Computed values

Calculations on neutral antisite Ti on the Sb sublattice (TiSb) in Zr3Ti3GaSb2 [P-62m, no. 189] (supercell size: 27 atoms) with PBEsol yield an electronic DOS in a window of about ±0.4 eV centered on the Fermi energy of 0.840 states/eV per atom.
Calculations on the (11-20) face of ordered RhZn2Ge0.5Si0.5 [P-6m2, no. 187] (d_slab = 4.1 Å) with HSE06 yield an E_vac − E_F of 4.58 eV.
Calculations on the (110) surface of TiVCrMn [F-43m] (4.1 Å film) with r2SCAN yield a surface energy σ of 2.80 J m⁻².
Calculations on the (110) face of TaMoO4 [I4_1md, no. 109] (d_slab = 4.9 Å) with MS0 (remark: doubtful: it includes the strain energy of another functional's geometry) yield a surface energy σ of 1.42 J m⁻².
Calculations on Hf replacing Ta (HfTa) (site 2 of 2) in ordered TaW0.5Mo0.5N2 [P2/m, no. 10] (1 in every 8 substituted) with r2SCAN+SOC yield an electronic DOS in a window of about ±0.4 eV centered on the Fermi energy of 0.367 states/eV per atom.
Calculations on Hf replacing Zr (HfZr) (5-fold site) in Zr4N3 [P-1, no. 2] (1 in every 16 substituted) with PBEsol yield an electronic DOS in a window of about ±0.4 eV centered on the Fermi energy of 0.367 states/eV per atom.
With LDA, we obtain for neutral antisite Mg on the Au sublattice (MgAu) (site 3 of 3) in Sr2MgAu4Ge3 [P-4m2, no. 115] (supercell size: 30 atoms) an electronic DOS in a window of about ±0.4 eV centered on the Fermi energy of 0.404 states/eV per atom.
With HISS, we obtain for the (11-20) face of ordered Mg0.2Cd0.8S0.6Se0.4 [R3m, no. 160] (d_slab = 8.3 Å) an ionization energy of 6.79 eV.